First-principles data

InAl2BAs4 [#160], (11-20) facet, 3.9 Å thick film by DFT-LDA -> electron affinity 3.79 eV
Cd4ZnSe2Te3 [#44], (010) facet, 4.4 Å thick film by DFT (PBEsol) -> electron affinity 3.67 eV
Cs4RbCuSb2 [#166], (11-20) facet, 12.7 Å thick film by r2SCAN+rVV10 -> electron affinity 1.53 eV
YAgSe2 [#164], (11-20) facet, 12.1 Å thick film by DFT (PBEsol) -> electron affinity 3.82 eV
TiGeO4 [#12], (110) facet, 7.0 Å thick film by DFT (PBEsol) -> electron affinity 4.80 eV
ScTlGeBr6 [P312], (11-20) surface, 14.0 Å film by TM -> electron affinity 3.60 eV
monoclinic GeO2 [P21/c], (001) surface, 9.6 Å film by DFT-LDA -> electron affinity 5.73 eV
InGa3TeSe3 [#8], two-dimensional structure, 2 ML by rVV10 (remark: doubtful) -> electron affinity 4.93 eV
HgZnSSe [#17], (110) facet, 8.1 Å thick film by HLE17 -> electron affinity 5.25 eV
Hg3STe2 [#44], (100) facet, 11.2 Å thick film by DFT-LDA -> electron affinity 4.61 eV
CaMgCu2P2 [#164], (11-20) facet, 7.9 Å thick film by DFT-LDA -> electron affinity 3.56 eV
scheelite ScVO4, (101) facet, 8.8 Å thick film by DFT (PBEsol) -> electron affinity 3.89 eV
InAl4P2As3 [Cm], (010) surface, 8.0 Å film by DFT (PBEsol) -> electron affinity 4.29 eV
Ba2HfO4 [#139], (001) facet, 13.3 Å thick film by HSE06@PBE (remark: doubtful: the cell, or its vacuum, may be too small for this result) -> electron affinity 0.83 eV
CdHg2Zn2Te5 [C2], (100) surface, 10.0 Å film by r2SCAN meta-GGA -> electron affinity 3.99 eV
Sc4GaN5 [#71], (001) facet, 7.8 Å thick film by HSE06 hybrid DFT -> electron affinity 2.30 eV